Crystal	Space group	System	Method	Remark	Atomic spin population (Voronoi partitioning) [electrons]
ferroelectric orthorhombic HfO2	-	Ti_Hf, charge +2, spin 1, about C1 symmetry, nucleus: Hf with 7 O at 2.09 to 2.21 Å, 2.17 Å from the atom with the most spin	r2SCAN on HSE06 geometries	a lower, rearranged state exists; the electron may be partly the host's own	-0.013
4H-SiC	P63mc	Ti_Si-S_C associate, 4H polytype, charge 0, spin 1, on the quasi-cubic site of C and the quasi-cubic site of Si, about C3v symmetry, nucleus: Si with 4 C at 1.81 to 1.91 Å, 3.17 Å from the atom with the most spin, mean of 6 alike	PBEsol on HSE06 geometries	-	0.019